| Crystal | System | Theory | Remark | Result |
|---|---|---|---|---|
| bulk diffusion of Sn in Cu | - | RPBE | the same calculation in r2SCAN missed its lab check | energy of the substitutional Sn above the most stable state of Sn there 0.00 eV; energy of the pair of substitutional Sn and a vacancy on Cu sites above the most stable state of Sn there 0.72 eV |
| Sn diffusion along the Cu(111)/β-Si3N4(0001) coincidence interface | periodic interface cell with 9:1 surface cells, 0° between the lattices, Si3N4 strain -0.3% × -0.3% | r2SCAN | this method missed its lab check; an idealized interface | energy of the substitutional Sn above the most stable state of Sn there 0.00 eV; energy of the pair of substitutional Sn and a vacancy on Cu sites above the most stable state of Sn there 0.26 eV; energy of the Sn interstitial or interstitialcy above the most stable state of Sn there 0.64 eV |